| Crystal | Space group | Theory | Rise of the phonon-limited resistivity with temperature at 300 K [% per K] |
|---|---|---|---|
| WRh3 | P63/mmc | PBEsol | 0.38 |
| rhombohedral Th2CN | R-3m, No. 166 | PBEsol | 0.41 |
| Zr2SnC MAX phase | - | PBEsol | 0.39 |